Computed values

CdAlSbSe (#160) by Hartree-Fock => mean atomic volume 30.4 Å³ per atom
Ga2Al2P3Sb (R3m) by MS2 => formation enthalpy -0.40 eV atom⁻¹
TiMo3S2Se6 (P3m1) by rev-vdW-DF2 => mean atomic volume 20.1 Å³ per atom
LiTlTiF6 (P312) by DFT-HSE06 => computed minimum direct band gap 5.184 eV
CsRb2CoO4 (I-4m2) by DFT-HSE06 => computed band gap 1.16 eV
Si₂CGe (#26), (100)-plane biaxial strain: -1% by GFN1-xTB (tight binding) => strain energy 2.697 meV per atom, average in-plane stress (σ_xx + σ_yy)/2 (tensile > 0) -2.689 GPa
V8CrMo3 (C2/m), +1.5% biaxial strain in the (100) plane, other dimensions held by PET-MAD-S 1.6 (machine-learned potential) => strain energy 7.284 meV per atom, average in-plane stress (σ_xx + σ_yy)/2 (tensile > 0) 5.592 GPa
W₅AlN₆ (#156) by DFT-r2SCAN => electronic DOS in a window of about ±0.4 eV centered on the Fermi energy 0.540 states/eV per atom, polycrystalline shear modulus in the Voigt-Reuss-Hill approximation 78.69 GPa, modulus of elasticity (Hill average) 216.9 GPa, C11 363.0 GPa, C12 234.6 GPa, C13 226.1 GPa
Ge₂H₄O₂SSe (#7), at a pressure of 3 GPa by r2SCAN+D3(BJ) => computed minimum direct band gap 3.108 eV
SrAuBiSe₃ (#11) by DFT-PBEsol => density 7.940 g/cm3, average nearest-neighbor distance ⟨d_NN⟩ 2.768 Å, lattice constant a 8.246 Å, b-axis length 4.061 Å, c lattice constant 9.793 Å, angle β between the conventional lattice vectors a and c 111.3 °
Cs₃CrO₈ (#121) by revTPSS => formation enthalpy -1.15 eV atom⁻¹
Sr₂AuAl (#160) by r2SCAN+rVV10 => electronic DOS in a window of about ±0.2 eV centered on the Fermi energy 0.781 states/eV per atom, Fermi-surface average of v_F 4.002 10⁵ m/s